Simulation summary

dehydrated amorphous SiO$_2$ with 1.4 free OH groups per nm² and strained, exposed Si atoms, reaction O-H* + PCl3 → O-PCl2* + HCl, at a gas pressure of 10 Pa, in a 1.45 nm² simulation cell
functional: transition-state theory on HSE06-D3(BJ)//r2SCAN+rVV10
remark: r2SCAN+rVV10 missed its lab check on sticking probabilities; one patch of a glass that a learned potential made; the slab has a lower form; with estimated vibrations
log10 of the first-order rate constant for reaction of the adsorbed species, in s⁻¹, at 250 °C: -3.0

zinc blende indium(III) phosphide [F$\bar{4}$3m, cubic], V_In, defect charge -3, carrier-phonon scattering not included
functional: r2SCAN + T-matrix and Boltzmann transport
remark: this method missed its lab check on dopants that give free carriers; the defect's scattering is probably a little low; the change in the bonds probably reaches beyond the atoms calculated; rough, as it's largely extrapolated to long waves; a lower structure may have been missed; this charge state may not be the stable one
k$_L$ (300 K, defect conc. 1e21 cm⁻³): 5.63 W m-1 K-1

amorphous indium gallium zinc oxide with an atomic ratio of In:Ga:Zn = 1:1:2, O atom (bonded to 2 In and 2 Zn; 2.80 Å from the defect) at an O vacancy (charge +2; the missing O was bonded to 1 In, 1 Ga and 2 Zn; nearest metals Zn at 2.4 Å, Zn at 2.4 Å, Ga at 2.6 Å, Zn at 3.3 Å and Ga at 3.4 Å)
functional: LAK on r2SCAN geometries
remark: such values missed their lab check; a learned potential made the glass; includes a lasting rearrangement of the glass; the sign means little, as η is near 1
¹⁷O quadrupolar coupling constant C_Q: -1.31 MHz

amorphous indium gallium zinc oxide with an atomic ratio of In:Ga:Zn = 1:3:6, Zn atom (neighbours O at 1.88, 1.88, 2.11 and 2.25 Å; nearest metal Ga at 2.99 Å; 2.56 Å from the defect) at an O vacancy (charge +2; the missing O was bonded to 1 Ga and 2 Zn; nearest metals Ga at 1.8 Å, Zn at 2.6 Å, Zn at 3.0 Å, Zn at 3.3 Å and Zn at 3.5 Å)
functional: HSE06 on r2SCAN geometries
remark: such values missed their lab check; a learned potential made the glass; includes a lasting rearrangement of the glass
⁶⁷Zn quadrupolar coupling constant C_Q: -33.6 MHz
EFG asymmetry parameter η: 0.83

hexagonal lanthanum(III) oxide, substitutional C impurity at the La site (C$_{La}$)
functional: HSE06
shortest C–O bond length, q = +1: 1.30 Å
displacement of C from the lattice site in charge state +1: 0.80 Å
shortest C–O bond length, q = -1: 1.28 Å
displacement of C from the lattice site in charge state -1: 1.71 Å

the reaction CH3CHCHC* → CH2CHCHC* + H* on Al-terminated γ-TiAl(110)
functional: rev-vdW-DF2
stretched C-H bond length in the TS geometry (bond breaking): 1.55 Å
rigid-slab imaginary frequency at the first-order saddle point, given as a positive number: 1306 cm⁻¹
total net Bader charge of the adsorbed species in the TS geometry: -2.46 e
zero-point energy contribution to the forward activation barrier: -0.18 eV

gas-phase ion-pair formation e⁻ + SiMe2(OEt)2 → SiMe(OEt)2⁺ + CH3⁻ + e⁻
functional: r2SCAN-D4//ωB97X-D3(BJ)
remark: not checked against measurements
thermodynamic threshold (T = 0 K): 9.72 eV

Ta$_3$N$_5$ (amorphous), reaction Ta-N + H2O → Ta-OH + H-N of one molecule with one Ta-N bond, for one 2.06 Å Ta–N bond chosen for its low-energy transition state, attacked Ta coordinated by 6 N, leaving N by 3 Ta, Ta–N–Ta angles 103° and 119° to that bond
functional: rev-vdW-DF2 on r2SCAN+rVV10 geometries
remark: the same calculation in r2SCAN+rVV10 missed its lab check on reaction energies; a learned potential made the glass; other bonds change too; the search is unsure in glasses with a metal; the attacked bond doesn't fully break
energy of the product minus that of the free molecule plus the empty glass: -0.73 eV

amorphous Si3N4 with 4.3 NH2 and 4.3 NH per nm², carrying the product of N-H* + RuCp2 → N-Ru(C5H5)* + CpH, reaction Ru(C5H5)* + H2 → RuH* + CpH, slab cell with a surface area of 1.16 nm²
functional: optB88-vdW//r2SCAN+rVV10
remark: not checked against measurements; from a constrained structure, not a true saddle; its edge-sharing tetrahedra may be unusually reactive; one patch of a glass that a learned potential made; the reference surface relaxed to a lower form; the slab has a lower form; the surface rearranged as it relaxed
activation energy from the adsorbed state: 0.81 eV
transition-state energy relative to the separated reactants: 0.71 eV

tetragonal titanium trialuminide [I4/mmm, tetragonal], Pd diffusion via vacancies, substitutional on the Al site, paired with V_Al
functional: optB86b-vdW on r2SCAN geometries
remark: the same calculation in r2SCAN missed its lab check
activation energy of diffusion at a fixed vacancy concentration: 0.92 eV

clean alpha-Al$_2$O$_3$ (0001), ordered monolayer of the carboxylic acid C12H24O2 (R-COOH → RCOO* + H*, R = undecyl, H* on a surface anion)
functional: r2SCAN+rVV10 on rev-vdW-DF2 geometries
remark: not checked against measurements; a small difference, which magnifies errors
ΔE$_{rxn}$ per additional molecule for a coverage change from 2.56 to 3.41 nm⁻² (exothermic if negative): -3.9 eV
ΔE$_{rxn}$ per additional molecule for a coverage change from 3.41 to 5.11 nm⁻² (exothermic if negative): -2.9 eV

cyclo[CH(O)CHCHCHCH]_ad + O_ad → cyclo[CCHCH(O)CHCH]_ad + OH_ad on the (211) surface of Ir
functional: rev-vdW-DF2
remark: this method missed its lab check; a much lower path may exist
activation barrier with respect to the separately adsorbed reactants: 2.10 eV

gas-phase dissociation IrCp(OH2)⁻ (in loosely held pieces) → Ir(OH2) + Cp⁻
functional: ωB97M-V//ωB97X-D3(BJ)
remark: not checked against measurements; includes a large, rough spin-orbit shift; a ground state's spin is unsure
energy of dissociation at 0 K: 2.30 eV

Cu(111) + 13.7 N/nm² (adsorbed on the bare surface), A = 0.66 nm² per surface cell
functional: r2SCAN+rVV10
remark: a rebuilt layer, which a real surface needn't reach
mean Bader atomic charge q$_B$ of added N bonded to 6 neighboring Cu, one or more of them over 0.6 Å higher than the N: -1.32 e
average distance between added N and its bonded Cu neighbors (6 in all, at least one more than 0.6 Å above it): 1.909 Å

the reaction cyclo[C(CH2CH3)(SiCl)CHCHCHCH]* → cyclo[C(CH2CH3)(Si)CHCHCHCH]* + Cl* on Ni/Si-terminated NiSi(111)
functional: harmonic transition-state theory on rev-vdW-DF2
remark: this method missed its lab check on barriers; the surface itself rearranges; the barrier may be too low, as DFT didn't follow the whole path
lg(k$_{fwd}$/s⁻¹) at 200 °C: 6.5
lg(k$_{fwd}$/s⁻¹) at 300 °C: 7.6
lg(k$_{fwd}$/s⁻¹) at 400 °C: 8.3
log10 of the site-normalized backward rate constant in s⁻¹ at unit coverages, 300 °C: 3.2

amorphous In-Ga-Zn oxide (In:Ga:Zn = 3:2:1), O atom (bonded to 2 In and 1 Ga at 1.96 to 2.09 Å), defect-free, quenched sample 1
functional: HSE06 on r2SCAN geometries
remark: such values missed their lab check; a learned potential made the glass
¹⁷O quadrupolar coupling constant C_Q: 5.07 MHz

Si0.5Ge0.5(100)-(2×1), with one Cl on each dimer atom, recoil ejection of SiCl from the surface, kick along the outward normal to the group SiCl as a whole, which has 3 Si-Ge bonds to the surface and whose Si lies 2.03 Å below the highest atom, 1.22 nm² cell at 0 K
functional: r2SCAN
remark: not checked against measurements
frozen-geometry removal energy E$_{rem}$ of neutral SiCl: 5.61 eV

the reaction C2H6* → C2H5* + H* on Al-terminated Al3Ta(110)
functional: harmonic transition-state theory on RPBE//rev-vdW-DF2
lg(k$_{fwd}$/s⁻¹) at 200 °C: -6.4
lg(k$_{fwd}$/s⁻¹) at 300 °C: -3.3
lg(k$_{fwd}$/s⁻¹) at 400 °C: -1.1
log10 of the site-normalized backward rate constant in s⁻¹ at unit coverages, 300 °C: 3.4
log10 of the reaction probability per gas-surface collision at 300 °C: -18.0

diamond cubic Si [Fd-3m], interstitial W, charge 0, atom: Si with 4 Si at 2.33 to 2.40 Å and 1 W at 2.43 Å, 2.4 Å from the defect
functional: r2SCAN ΔSCF
remark: such values missed their lab check; one k-point can split like atoms by about 0.3 eV; the frozen core may make Si's shifts 10 to 20% too large
E$_B$(Si 2p) − E$_B$(Si 2p, perfect crystal): 0.32 eV
Si 2p initial-state CLS vs. defect-free bulk: 0.43 eV
final-state relaxation contribution to the Si 2p BE shift from the perfect-lattice value: -0.11 eV

Mg_Sn defect in a free-standing 1T-SnS$_2$ monolayer
functional: HSE06
remark: such sites, shapes and spins missed their lab check
N_↑ − N_↓ (q = 0): 0.0 Bohr magnetons
nearest-neighbor Mg–S distance in charge state 0: 2.53 Å
Q$_B$(Mg) at q = 0: 1.68 e
N_↑ − N_↓ (q = -1): 1 Bohr magnetons
nearest-neighbor Mg–S distance in charge state -1: 2.51 Å
Q$_B$(Mg) at q = -1: 1.68 e

antipolar orthorhombic (Pbca) Hf0.5Zr0.5O2 with Si on 6.25% of the cation sites, stress-free, one quasi-random Hf15Zr15Si2O64 cell
functional: r2SCAN+rVV10
ECN of Si: 4.6
average bond length l$_{av}$ of Si: 1.762 Å
ECN of Hf: 6.8
average bond length l$_{av}$ of Hf: 2.131 Å
ECN of Zr: 6.8
average bond length l$_{av}$ of Zr: 2.143 Å

polar Pca2₁ phase of ZrO$_2$ with 6.25 cat.% K and compensating vacancies on 4.69% of O sites, zero stress, single Zr$_{30}$K$_2$O$_{61}$ SQS, single domain, axis 1 ∥ long axis, axis 3 ∥ P (fluorite reference)
functional: LDA
remark: not checked against measurements; a more distorted form of the stress-free polar phase is lower
elastic tensor component C$_{44}$: 75 GPa
elastic tensor component C$_{55}$: 79 GPa
elastic tensor component C$_{66}$: 101 GPa

Si–Ge bond-breaking step in the wet etching of SiGe (modeled by the SiH$_2$(GeH$_3$)-GeH$_3$ cluster) by aqueous HF with acetic acid, 3 more waters included explicitly, 1 mol dm⁻³ etchant with its components already associated, proceeds associatively
functional: LC-ωPBE-D3(BJ)/SMD//B3LYP-D4
remark: this method missed its lab check; in ωB97M-V/SMD it lies below a neighboring minimum, so is no barrier from that side
ΔG(isolated reactants → transition state 2) for cleavage of the Si–Ge bond at 25 °C: 104.4 kJ mol⁻¹
ΔG‡ for H transfer via TS3 measured from the separated reactants at 25 °C: 91.8 kJ mol⁻¹

substitutional Pd on the W site in freestanding 2H-WS$_2$ monolayer
functional: dielectric-dependent range-separated hybrid r2SCAN
ground-state charge for electron chemical potential at midgap: 0.00 e
maximum stable defect charge q$_{max}$: 1 e
smallest stable q (signed): -1 e